Crystal; System; Method; Remark; Enthalpy relative to AbA BcB stacking [meV per unit cell]; Interlayer distance between facing atomic planes [Å]
parallel-aligned WS2 bilayer with the top layer shifted halfway from AbA BcB to AbA CaC stacking; 8 GPa pressure applied perpendicular to the layers, first letter is the lowest site, anion sites in capitals; optB86b-vdW; "not checked against measurements; sensitive to the choice of valence shells"; 58.22; 2.660
parallel-aligned WSe2 bilayer with the top layer shifted halfway from AbA BcB to AbA CaC stacking; 4 GPa pressure applied perpendicular to the layers, first letter is the lowest site, anion sites in capitals; rev-vdW-DF2; "not checked against measurements; sensitive to the choice of valence shells"; 41.88; 2.948